Simulation summary

## adsorbate-free Si(001)-(2x1), band of the umbrella of CH3 bonded to Si (one mode per cell) at the reacting site after the step SiH3CH3(g) → SiH2CH3* + H* (at neighbouring atoms of two dimers in one row (bare Ge and bare Ge)), slab model with a cell area of 2.4 nm²
rev-vdW-DF2 results
remark: the product may have lower forms
harmonic wavenumber: 1230 cm-1

## α-cristobalite SiO$_2$(101) slab bearing 4.9 single silanols (≡Si-OH) per square nanometer of surface, band of the bend of OH bonded to Si (the lower in wavenumber of 2 such; 2 modes per cell) at the reacting site after the step Hf-O-H* + HfCl4 → Hf-O-HfCl3* + HCl (earlier: HfCl4 binds at O-H and loses Cl as HCl, then H2O replaces the grafted group's Cl with OH, releasing HCl (three times)), slab model with a cell area of 1.6 nm²
GGA-PBEsol results
remark: such values missed their lab check in r2SCAN+rVV10; the product may have lower forms; less sure, as it couples to atoms that were held
harmonic wavenumber (intensity-weighted mean): 866 cm-1